First-principles data

| compound | symmetry | system | theory | remark | log10 of the fluorine solubility (atoms per host atom) at 100 °C | log10 of the fluorine solubility (atoms per host atom) at 400 °C | log10 of the fluorine solubility (atoms per host atom) at 800 °C |
|---|---|---|---|---|---|---|---|
| TiSi | Pnma | F at an interstitial site (Fᵢ), p(F₂) = 1 bar, compound formation neglected | RPBE on rescaled r2SCAN geometries | not checked against measurements | -4.2 | -4.5 | -4.5 |
| OsAl | Pm3̄m | F at an interstitial site (Fᵢ), p(HF) = p(H₂) = 1 bar, assuming no compound formation | PBEsol on rescaled r2SCAN geometries | not checked against measurements | -60.2 | -35.1 | -23.3 |
| Ir | Fm3̄m | vacancy-trapped fluorine, vacancies in thermal equilibrium, F₂ partial pressure of 1 bar, neglecting compound formation | r2SCAN+rVV10 on rescaled r2SCAN geometries | not checked against measurements | -26.8 | -16.1 | -11.1 |
| Ag | Fm3̄m | F at an interstitial site (Fᵢ), p(HF) = p(H₂) = 1 bar, assuming no compound formation | PBEsol on rescaled r2SCAN geometries | not checked against measurements | -33.1 | -20.3 | -14.3 |
| Al₃Sc | Pm3̄m | F at an interstitial site (Fᵢ), p(F₂) = 1 bar, compound formation neglected | r2SCAN+rVV10 on rescaled r2SCAN geometries | not checked against measurements; beyond the dilute limit, so only a formal value | 25.2 | 12.4 | 6.6 |
| IrAl | Pm3̄m | F at an interstitial site (Fᵢ), p(HF) = p(H₂) = 1 bar, assuming no compound formation | PBEsol on rescaled r2SCAN geometries | not checked against measurements; the real crystal is probably full of vacancies, unlike this ideal one | -67.9 | -39.5 | -26.2 |
| Ni₃Al | Pm3̄m | F at an interstitial site (Fᵢ), p(F₂) = 1 bar, compound formation neglected | r2SCAN+rVV10 on rescaled r2SCAN geometries | not checked against measurements; run without spin, though r2SCAN would give the crystal moments | -14.6 | -10.0 | -7.8 |
| RuAl | Pm3̄m | F at an interstitial site (Fᵢ), p(F₂) = 1 bar, compound formation neglected | r2SCAN+rVV10 on rescaled r2SCAN geometries | not checked against measurements | -15.5 | -10.1 | -7.6 |
| Ru | P6₃/mmc | vacancy-trapped fluorine, equilibrium vacancies, 1 bar HF + 1 bar H₂, compound formation excluded | PBEsol on rescaled r2SCAN geometries | not checked against measurements | -69.5 | -40.3 | -26.7 |
| TiAlN₂ | I4₁/amd | F at an interstitial site (Fᵢ), host N forced off its site and replaced there by F, exposed to 1 bar HF + 1 bar H₂, compound formation suppressed | r²SCAN | not checked against measurements | -67.4 | -39.5 | -26.4 |
| PtAl₂ | Fm3̄m | F at an interstitial site (Fᵢ), p(F₂) = 1 bar, compound formation neglected | r2SCAN+rVV10 on rescaled r2SCAN geometries | not checked against measurements; a lower, broken-up form of the interstitial isn't counted; beyond the dilute limit, so only a formal value | 21.3 | 10.3 | 5.4 |
| TiAl | P4/mmm | interstitial F, under 1 bar of F2, if no compound forms | PBEsol on rescaled r2SCAN geometries | not checked against measurements; run without spin, though r2SCAN would give the crystal moments; beyond the dilute limit, so only a formal value | 20.9 | 9.6 | 4.5 |